First-principles data

Task: estimate the RPBE//r2SCAN+rVV10 result for the reaction O-Fe(C5H5)* + H2O + H2O → O-Fe(OH)* + CpH + H2O (co-reactant's ligand exchange; following O-H* + FeCp2 → O-Fe(C5H5)* + CpH; the grafted Fe is bonded to one O and one OH of the surface) on α-cristobalite SiO₂(101) with single silanols (one OH per surface Si) at 4.9 per nm² (cell cross-section 1.63 nm² parallel to the surface) (remark: r2SCAN+rVV10 missed its lab check on barriers).
Answer: activation barrier (from the adsorbed state) 0.91 eV, transition-state energy (relative to the separated reactants) 0.31 eV, reverse barrier (from the adsorbed products) 1.38 eV and overall barrier (largest rise from any state to a later one, desorption included) 1.17 eV